Crystal & Symmetry & System & Theory & Result \\
\hline
CrBO3 & R-3c & - & r²SCAN & ΔE$_f$ -2.52 eV atom⁻¹ \\
ScAl4N5 & Cmc21 & no spin & r²SCAN & ΔE$_f$ -1.66 eV atom⁻¹ \\
Cr$_3$C$_2$N & P-62m & - & r²SCAN & bulk modulus K 373 GPa \\
(210) Rb$_{2}$LiSbF$_{6}$ surface & Fm$\bar{3}$m & - & r2SCAN+rVV10 & surface energy σ 0.28 J m-2 \\
Nb$_4$LaSr$_2$SbO$_8$ & P2$_1$/m & - & r²SCAN & bulk modulus K 130 GPa \\
ThZnN$_2$ & Pnma & - & HSE & computed electronic band gap 1.81 eV \\
HgAs2 & Pna21 & - & HSEsol & ΔE$_f$ -0.01 eV atom⁻¹ \\
AgLaCaSeS$_2$ & Pnma & (013) slab & r²SCAN & surface energy σ 0.59 J m-2 \\